Task: estimate the rev-vdW-DF2 result for the reaction Ta(NH2)* → Ta(NH)* + H* on N-terminated ε-TaN(10-11).
Answer: N-H separation at the saddle point for the dissociating bond 1.38 Å, abs(ν_imag) at the TS, rigid slab 1389 cm^-1, transition-state net Bader charge of the adsorbate 0.49 e and ZPE(TS) − ZPE(reactant state) -0.18 eV